When Cd3HgBi4As4 in P3m1 is calculated with MACE-MPA-0 (machine-learned potential), the elastic stiffness coefficient c$_{44}$ is 6.20 GPa, the largest normal-mode wavenumber at the simulation cell's Brillouin-zone center is 134.2 cm^-1, the Poisson's ratio ν$_{H}$ in the Hill approximation is 0.381, the isotropic aggregate V$_{P}$ is 2.099 km s⁻¹, the speed of sound (shear waves, polycrystal) is 0.920 km s⁻¹ and the Debye characteristic temperature from elastic data is 101.2 K.
We ran PET-OMAD-S (machine-learned potential) on Ca$_{2}$AuP in #160 and found that its elastic stiffness coefficient c$_{44}$ is 21.75 GPa, its Poisson's ratio ν$_{H}$ in the Hill approximation is 0.304, its isotropic aggregate V$_{P}$ is 3.646 km s⁻¹, its speed of sound (shear waves, polycrystal) is 1.934 km s⁻¹ and its Debye characteristic temperature from elastic data is 217.8 K.
When MgCdZnS3 in R3m is calculated with SevenNet-0 (machine-learned potential), the elastic stiffness coefficient c$_{44}$ is 17.83 GPa, the Poisson's ratio ν$_{H}$ in the Hill approximation is 0.342, the isotropic aggregate V$_{P}$ is 4.843 km s⁻¹, the speed of sound (shear waves, polycrystal) is 2.374 km s⁻¹ and the Debye characteristic temperature from elastic data is 278.6 K.
We ran PET-MAD-S 1.6 (machine-learned potential) on CsBrF$_{2}$ in #166 and found that its elastic stiffness coefficient c$_{44}$ is 11.55 GPa, its Poisson's ratio ν$_{H}$ in the Hill approximation is 0.285, its isotropic aggregate V$_{P}$ is 2.655 km s⁻¹, its speed of sound (shear waves, polycrystal) is 1.456 km s⁻¹ and its Debye characteristic temperature from elastic data is 168.6 K.
We ran PET-OMAD-S (machine-learned potential) on Ta2Nb3VC3 in P3m1 and found that its elastic stiffness coefficient c$_{44}$ is 52.17 GPa, its Poisson's ratio ν$_{H}$ in the Hill approximation is 0.331, its isotropic aggregate V$_{P}$ is 5.536 km s⁻¹, its speed of sound (shear waves, polycrystal) is 2.784 km s⁻¹ and its Debye characteristic temperature from elastic data is 393.0 K.
When RuPdAs in #216 is calculated with SOGGA, the elastic stiffness coefficient c$_{44}$ is 63.32 GPa, the Poisson's ratio ν$_{H}$ in the Hill approximation is 0.332, the isotropic aggregate V$_{P}$ is 5.594 km s⁻¹, the speed of sound (shear waves, polycrystal) is 2.805 km s⁻¹ and the Debye characteristic temperature from elastic data is 376.5 K.
When TiWCAs in #186 is calculated with PET-MAD-S 1.6 (machine-learned potential), the elastic stiffness coefficient c$_{44}$ is 149.8 GPa, the Poisson's ratio ν$_{H}$ in the Hill approximation is 0.268, the isotropic aggregate V$_{P}$ is 5.893 km s⁻¹, the speed of sound (shear waves, polycrystal) is 3.320 km s⁻¹ and the Debye characteristic temperature from elastic data is 465.8 K.
We ran SevenNet-l3i5 (machine-learned potential) on Ta$_{5}$Cr in #123 and found that its elastic stiffness coefficient c$_{44}$ is 18.12 GPa, its Poisson's ratio ν$_{H}$ in the Hill approximation is 0.438, its isotropic aggregate V$_{P}$ is 3.951 km s⁻¹, its speed of sound (shear waves, polycrystal) is 1.309 km s⁻¹ and its Debye characteristic temperature from elastic data is 171.7 K.
When CaLaAuIn in #216 is calculated with vdW-DF-cx, the elastic stiffness coefficient c$_{44}$ is 29.60 GPa, the Poisson's ratio ν$_{H}$ in the Hill approximation is 0.343, the isotropic aggregate V$_{P}$ is 3.300 km s⁻¹, the speed of sound (shear waves, polycrystal) is 1.614 km s⁻¹ and the Debye characteristic temperature from elastic data is 180.9 K.
We ran PET-OMat-S (machine-learned potential) on ScNb$_{2}$Si in #123 (remark: doubtful: the cell is unstable against strain in DFT) and found that its elastic stiffness coefficient c$_{44}$ is 50.80 GPa and its Poisson's ratio ν$_{H}$ in the Hill approximation is 0.322.
When ZrNiGe$_{2}$ in #129 is calculated with MACE-MPA-0 (machine-learned potential), the elastic stiffness coefficient c$_{44}$ is 92.99 GPa, the Poisson's ratio ν$_{H}$ in the Hill approximation is 0.245, the isotropic aggregate V$_{P}$ is 5.324 km s⁻¹, the speed of sound (shear waves, polycrystal) is 3.093 km s⁻¹ and the Debye characteristic temperature from elastic data is 402.3 K.
We ran PET-MAD-S 1.6 (machine-learned potential) on NaBiSeTe in #160 and found that its elastic stiffness coefficient c$_{44}$ is 18.03 GPa, its Poisson's ratio ν$_{H}$ in the Hill approximation is 0.259, its isotropic aggregate V$_{P}$ is 3.067 km s⁻¹, its speed of sound (shear waves, polycrystal) is 1.750 km s⁻¹ and its Debye characteristic temperature from elastic data is 186.3 K.
When InAl$_{5}$P$_{6}$ in #146 is calculated with PET-OMat-S (machine-learned potential), the elastic stiffness coefficient c$_{44}$ is 36.68 GPa, the Poisson's ratio ν$_{H}$ in the Hill approximation is 0.263, the empirically estimated Vickers hardness is 6.557 GPa, the isotropic aggregate V$_{P}$ is 6.971 km s⁻¹, the speed of sound (shear waves, polycrystal) is 3.953 km s⁻¹ and the Debye characteristic temperature from elastic data is 469.2 K.
We ran PET-MAD-S 1.6 (machine-learned potential) on ordered Sn$_{0.5}$Ge$_{0.5}$Pb$_{3}$ in #156 and found that its elastic stiffness coefficient c$_{44}$ is 10.33 GPa, its Poisson's ratio ν$_{H}$ in the Hill approximation is 0.337, its isotropic aggregate V$_{P}$ is 2.576 km s⁻¹, its speed of sound (shear waves, polycrystal) is 1.278 km s⁻¹ and its Debye characteristic temperature from elastic data is 126.6 K.
We ran SevenNet-l3i5 (machine-learned potential) on Au$_{2}$Pd$_{3}$In in #187 and found that its elastic stiffness coefficient c$_{44}$ is 16.51 GPa, its Poisson's ratio ν$_{H}$ in the Hill approximation is 0.426, its isotropic aggregate V$_{P}$ is 3.362 km s⁻¹, its speed of sound (shear waves, polycrystal) is 1.203 km s⁻¹ and its Debye characteristic temperature from elastic data is 156.3 K.
When KTlTe$_{2}$ in #140 is calculated with PBEsol, the elastic stiffness coefficient c$_{44}$ is 5.76 GPa, the Poisson's ratio ν$_{H}$ in the Hill approximation is 0.293, the isotropic aggregate V$_{P}$ is 2.221 km s⁻¹, the speed of sound (shear waves, polycrystal) is 1.203 km s⁻¹ and the Debye characteristic temperature from elastic data is 123.9 K.